Computed values

the transition state for the gas-phase protolysis reaction SiH2I2 + H2O2 → SiH2IOOH + HI (along the singlet reaction coordinate) was studied in ωB97X-D3(BJ), where its breaking silicon–iodine bond distance equals 3.01 angstrom, its Mayer bond order of the breaking Si–I bond equals 0.46, its breaking hydrogen–oxygen bond distance equals 1.10 angstrom, its Mayer bond order of the breaking H–O bond equals 0.60, its length of the developing silicon–oxygen bond equals 1.81 angstrom and its Mayer bond order of the forming Si-O bond equals 0.81.